Calculated properties

| Formula | Space group | System | Functional | Remark | Result | experiment |
|---|---|---|---|---|---|---|
| Al₂BeN₄Si | I-42m | beryllium vacancy | DD-RSH-CAM | - | charge-state transition level (1−/2−) referenced to the VBM 2.90 eV; charge-state transition level (1−/2−) under the CBM 2.77 eV | - |
| CV₂ | Pbcn | (010)-oriented surface, CV2 termination above CV2 | DFT (r2SCAN) | - | E_surf 3.58 J/m2 | - |
| O₂SnV | C2/m | - | r²SCAN+U | - | nearest-neighbour bond length d(V–O) 2.02 Å; nearest-neighbour bond length d(Sn–O) 2.29 Å | - |
| SrNi2V2O8 | I41cd | (100) surface, ending in V over O | r²SCAN+U | - | E_surf 1.29 J/m2 | - |
| hexagonal La₂O₃ | P-3m1 | oxygen–lanthanum divacancy | hybrid DFT (HSE06) | v_La–v_O(-5) may not be converged; shallow levels aren't counted | min. stable charge state -5 e | - |
| ordered SrSe₀.₇₅S₀.₂₅ | R-3m | sulfur vacancy | hybrid DFT (HSE06) | further charges may be stable | charge-state transition level (2+/1+) referenced to the VBM 1.38 eV; charge-state transition level (2+/1+) under the CBM 1.71 eV; charge-state transition level (1+/0) referenced to the VBM 2.50 eV; charge-state transition level (1+/0) under the CBM 0.59 eV | - |
| LaO₉Ta₃ | Pnma | substitutional tungsten on the tantalum site, at (0, 0, 0), Wyckoff 4a | DD-RSH-CAM | further charges may be stable | charge-state transition level (1+/0) referenced to the VBM 3.29 eV; charge-state transition level (1+/0) under the CBM 1.99 eV; charge-state transition level (0/1−) referenced to the VBM 3.89 eV; charge-state transition level (0/1−) under the CBM 1.39 eV; charge-state transition level (1−/2−) referenced to the VBM 4.66 eV; charge-state transition level (1−/2−) under the CBM 0.62 eV | - |
| BiPb₃Pt | P4₂/mnm | (210)-oriented surface, Pb termination above 2 Pb, Bi, a half-occupied layer of Pb, Bi, Pt, Pt, a half-occupied layer of Pb and Bi | r²SCAN+rVV10 | - | vacuum work function 3.90 eV | - |
| Cl₃Pu | P6₃/m | (10-10)-oriented surface, Cl termination above Cl and Pu | DFT (r2SCAN) | - | direction-averaged surface stress (tensile positive) 0.6 N/m | - |
| Fe₂O₃ | Pna2₁ | (120)-oriented surface, O (out of Fe₂O₄) termination above a half-occupied layer of O, a half-occupied layer of Fe₂O₂, a half-occupied layer of Fe₄O₄, a half-occupied layer of Fe₂O₂, a half-occupied layer of O, Fe, Fe₂O₃ (out of Fe₂O₄) and O, from the bulk band edges | hybrid DFT (HSE06) | - | conduction band minimum below the vacuum level 4.59 eV | Fe2O3 (α, R-3c): electron affinity 4.5 eV |
| cassiterite (O₂Sn) | - | complex formed by the oxygen vacancy and substitutional aluminum on the tin site | hybrid DFT (HSE06) | - | E_bind (Fermi energy at the valence band edge, positive means attraction) 0.51 eV; E_bind (Fermi energy at mid-gap, positive means attraction) 1.46 eV; E_bind (Fermi energy at the conduction band edge, positive means attraction) 0.66 eV; E_bind (neutral defects, positive means attraction) 2.75 eV | - |
| CaCo₀.₅Mg₀.₅Si₂O₆ | C2/c | substitutionally disordered alloy | r²SCAN+U | - | ⟨dNN(Co–O)⟩ 2.10 Å; ⟨dNN(Mg–O)⟩ 2.08 Å | - |
| Bi₃GaS₆ | Cmc2₁ | gallium vacancy | hybrid DFT (HSE06) | further charges may be stable | charge-state transition level (3+/1+) referenced to the VBM 1.08 eV; charge-state transition level (3+/1+) under the CBM 1.06 eV; charge-state transition level (1+/1−) referenced to the VBM 1.18 eV; charge-state transition level (1+/1−) under the CBM 0.96 eV; charge-state transition level (1−/3−) referenced to the VBM 1.37 eV; charge-state transition level (1−/3−) under the CBM 0.77 eV | - |
| CaGe₂Pd₂ | I4/mmm | (001)-oriented surface, Ge termination above 2 Pd | DFT (r2SCAN) | - | vacuum work function 4.47 eV | - |
| BaF₄Ni | Cmc2₁ | (010)-oriented surface, F termination above F and Ba | r²SCAN+U | - | on-site magnetic moment μ of the outermost Ni atoms 1.72 μB | - |
| CuOSeY | P4/nmm | oxygen vacancy | r²SCAN with HSE06 band edges | further charges may be stable | spectral width of the emission at T = 300 K (e⁻ capture, initial q = +2) 0.48 eV | - |
| ScAgAu3 | Cm | (20-1) surface, ending in Au over Ag | DFT (r2SCAN) | - | vacuum work function 4.58 eV | - |
| MgSiSr | Pnma | silicon vacancy | r²SCAN with HSE06 band edges | further charges may be stable | number of unpaired electrons in the +2 charge state 0.00; number of unpaired electrons in the +1 charge state 1 | - |
| CuLaSi | P6₃/mmc | (0001)-oriented surface, CuSi termination above La | DFT (r2SCAN) | - | vacuum work function 5.05 eV | - |
| AlN | - | complex formed by substitutional zirconium on the aluminum site and substitutional carbon on the nitrogen site | DFT (r2SCAN) | C_N–Zr_Al(+4) may not be converged | E_bind ((C_{N}-Zr_{Al})[4+] from C_{N}[3+] + Zr_{Al}[1+], positive means attraction) -0.47 eV | - |
| Ni₀.₇₅Fe₀.₂₅CO₃ | R-3c | substitutionally disordered alloy | r²SCAN+U | - | ΔEf -1.53 eV/atom | - |
| CrP₄ | C2/c | (001)-oriented surface, 2 P termination above Cr | DFT (r2SCAN) | - | E_surf 0.60 J/m2 | - |
| C₈H₈O₂ | P2₁/c | small electron polaron | r²SCAN+rVV10 | - | stabilisation energy of the self-trapped state 0.19 eV; energy level below the conduction band minimum 1.15 eV; structural distortion energy ΔE_dist 0.96 eV; barrier height for site-to-site hopping 0.09 eV | - |
| AuGaV | P4/nmm | (100)-oriented surface, AuGaV termination above AuGaV | DFT (r2SCAN) | - | displacement of surface vanadium atoms away from the middle of the slab 0.00 Å; displacement of surface gold atoms away from the middle of the slab -0.17 Å; displacement of surface gallium atoms away from the middle of the slab -0.01 Å | - |
| monoclinic HfO₂ | - | complex formed by an interstitial fluorine atom and substitutional niobium on the hafnium site | PBE0 | Nb_Hf–F_i can rearrange into a lower defect; F_i can rearrange into a lower defect | E_bind ((Nb_{Hf}-Fᵢ)[0] from Nb_{Hf}[1+] + Fᵢ[1−], positive means attraction) 0.32 eV; E_bind ((Nb_{Hf}-Fᵢ)[1−] from Nb_{Hf}[0] + Fᵢ[1−], positive means attraction) 0.12 eV; E_bind ((Nb_{Hf}-Fᵢ)[2−] from Nb_{Hf}[1−] + Fᵢ[1−], positive means attraction) -0.02 eV | - |
| β-N₄Si₃ | - | complex formed by substitutional oxygen on the nitrogen site and substitutional oxygen on the nitrogen site | PBE0 | the host may rearrange around O_N–O_N(-2); the host may rearrange around O_N(-1) | E_bind ((O_{N}-O_{N})[2−] from O_{N}[1−] + O_{N}[1−], positive means attraction) 0.60 eV | - |
| CoGa4 | Im-3m | (310) surface, ending in half a plane of CoGa2 over 2 Ga | DFT (r2SCAN) | - | vacuum work function 4.18 eV | - |
| Fe₆Ge₆Sc | P6/mmm | (10-11)-oriented surface, 2 Ge termination above 3 Fe | DFT (r2SCAN) | - | direction-averaged surface stress (tensile positive) 2.1 N/m | - |
| Mg₃MoN₄ | Pmn2₁ | substitutional carbon on the nitrogen site, Wyckoff position 4b (0.23, 0.68, 0.6), chemical potentials fixed by the host's decomposition products | r²SCAN with HSE06 band edges | - | defect formation energy at the valence band maximum (q = +1) 2.29 eV; defect formation energy at the valence band maximum (q = 0) 3.27 eV; defect formation energy at the valence band maximum (q = -1) 4.99 eV | - |
| α-quartz SiO2 | P3221 | C on Si's site next to Ga on Si's site | hybrid DFT (HSE06) | - | defect magnetic moment μ in the q = 0 state 1 μB; defect magnetic moment μ in the q = -1 state 0 μB | - |
| BaSi2O5 | C2/c | O vacancy, site 4e at 0 0.77 0.25 | DD-RSH-CAM | further charges may be stable | charge-state transition level (2+/0) referenced to the VBM 5.70 eV; charge-state transition level (2+/0) under the CBM 3.42 eV | - |
| RhSn₄ | P3₁21 | (10-11)-oriented surface, 4 Sn termination above Sn | DFT (r2SCAN) | - | vacuum work function 4.29 eV | - |